Computed values

Formula & System & Theory & Remark & Calculated mean energy of the majority-spin Sn s level in the gap relative to the VBM [eV] & Calculated onset of the majority-spin Sn s-derived gap state above the VBM [eV] & Calculated top of the majority-spin-channel Sn s defect band in the gap, referenced to the VBM [eV] & Majority-spin in-gap Sn s level occupation [%] & Sn weight of the majority-spin Sn s gap level [%] \\
\hline
Sn-doped AlN (P63mc, 1.39% of Al sites substituted, 6.7×10²⁰ cm⁻³) & neutral dopants arranged periodically, fixed undoped r2SCAN cell, without spin-orbit interaction & LAK on r²SCAN geometries & not checked against measurements & 3.83 & 3.75 & 3.85 & 100 & 32 \\